non-crystalline InGaZnO₄, O atom (neighbours Ga at 1.88 Å (which has 4 O), Zn at 2.04 Å (4 O), Zn at 2.04 Å (5 O), In at 2.14 Å (5 O)), defect-free, melt-quenched sample 6, broadened by 1 eV, energy scale aligned to the experimental peak of ZnO; r2SCAN with half a core hole (remark: not checked against measurements; a learned potential made the glass); O K-edge σ_abs at peak 1 of 5 1.09 Mb; oxygen K-edge photoabsorption cross section at peak 2 of 5 1.11 Mb; peak absorption cross section σ_peak at the oxygen K edge (3rd peak out of 5) 1.09 Mb; O K-edge XAS peak cross-section (peak 4 of 5) 1.06 Mb; O K-edge XAS peak cross-section (peak 5 of 5) 0.47 Mb